GGA-PBEsol gives WRu₂Al (Fm3̄m, cubic) a bulk modulus K of 278 GPa.